Simulation summary

* rhombohedral Zn$_{7}$S$_{4}$Se$_{3}$ (space group R3m), R3m chemical order, 43% hetero-pairs: PBE (remark: doubtful: it includes the strain energy of another functional's geometry) relative energy vs. the R3m ordering with 14% heteroatomic pairs -0.189 meV/atom